Calculated properties

Boltzmann equation in r²SCAN+rVV10, with K's mass set to 132.9 run on monoclinic SnK2Cs3P3 (space group P21/c), temperature: 300, mass of: K, mass: 132.9 finished: r2SCAN Boltzmann-transport lattice thermal conductivity κ_lat at 300 K, averaged over x, y and z, with the mass of one element artificially changed = 0.43 W/(m K), largest eigenvalue of κ_lat (r2SCAN, phonon BTE, T = 300 K, one element's mass altered) = 0.45 W/(m K), lowest directional κ_L at 300 K (r2SCAN, phonon BTE, mass of one element altered) = 0.41 W/(m K), ratio of maximum to minimum directional lattice thermal conductivity at 300 K from the Boltzmann transport equation with r2SCAN and an altered atomic mass for one element = 1.10, direction-averaged κ_L at 300 K without isotope scattering (r2SCAN phonon BTE, modified atomic mass for one element) = 0.43 W/(m K), mean phonon Γ/ω at 300 K (r2SCAN BTE, atomic mass of one species altered) = 3.15 %